Simulation summary

1. magnesium zinc telluride (Mg2ZnTe3) (Cmc21), light: 450, lifetime: 1, gap: HSE06, bands: semilocal: a photovoltaic cell's simulation (drift-diffusion, with HSE06's gap and AMSET on r2SCAN's bands) ηPV (450 nm laser illumination) 57.2 %, open-circuit voltage (VOC) at a laser wavelength of 450 nm 2.22 V, zero-bias spectral responsivity (SR) at a laser wavelength of 450 nm 309 mA/W, J–V curve fill factor at a laser wavelength of 450 nm 83 %